First-principles data

formula	space group	case	theory	remark	result	observed
hafnium trisulfide	P2$_1$/m, No. 11	-	G0W0 with spin-orbit coupling	-	calculated band gap 2.3 eV	optical gap = 2.8 eV (ZrSe3 type, optical absorption)
Zr$_2$GeTe(0001) surface	R3m, No. 160	-	r2SCAN	-	surface energy 1.1 J/m2	-
MnP-type cobalt arsenide	-	-	r2SCAN	-	density 8.42 g/cm³; energy above competing phases 17 meV/atom; cohesive energy 3.99 eV/atom; states at Fermi level 0.35 per eV per atom	density = 8.22 g/cm³ (orthorhombic, 298 K)
ordered Hg$_{0.5}$Zn$_{0.5}$O	C2/c, No. 15	-	r2SCAN	-	bulk modulus 46 GPa	-
Fe3C-type Pt$_3$Si	-	-	r2SCAN	-	density 17.16 g/cm³; energy above competing phases 72 meV/atom; cohesive energy 5.96 eV/atom; states at Fermi level 0.23 per eV per atom	density = 17.19 g/cm³ (β, CFe3 type)
SrAu$_2$	Imma, No. 74	neutral $\mathrm{V_{Sr}}$ center, Sr-rich	r2SCAN	-	formation energy 3.2 eV	-
wurtzite InSb	P63mc	Ca on In's site	a hydrogen-like model (on r²SCAN+rVV10's band mass)	a hydrogen-like estimate	defect's acceptor level, above the valence-band top 0.03 eV; defect's deepest level, from the nearer band edge 0.03 eV	-
Sc$_2$Ru	I4/mmm, No. 139	-	r2SCAN	-	density 5.33 g/cm³; energy above competing phases -15 meV/atom; cohesive energy 5.29 eV/atom; states at Fermi level 0.12 per eV per atom	-
chalcopyrite BeSnAs$_2$	-	temperature: 300, doping: 20	r2SCAN	-	complexity factor with 10²⁰ electrons per cm³ at 300 K 2.6; ratio of the best axis's peak power factor with electrons at 300 K to the worst axis's at that doping 8.0; complexity factor with 10²⁰ holes per cm³ at 300 K 2.4; ratio of the best axis's peak power factor with holes at 300 K to the worst axis's at that doping 1.2	-
dehydroxylated pyrophyllite (Al$_2$Si$_4$O$_{11}$)	-	$\mathrm{N_{O}}$ center	r²SCAN+rVV10, against HSE06's band edges	-	defect's donor level, below the conduction-band bottom 5.68 eV; defect's acceptor level, above the valence-band top 2.34 eV; defect's deepest level, from the nearer band edge 2.34 eV	-
wolframite-type MgWO4	P2/c	-	r2SCAN	-	static dielectric constant 13	static permittivity = 18 (298 K, component eps11, 5-500 kHz)
β-KBiSe$_2$	-	-	r2SCAN	-	bulk modulus 36 GPa	-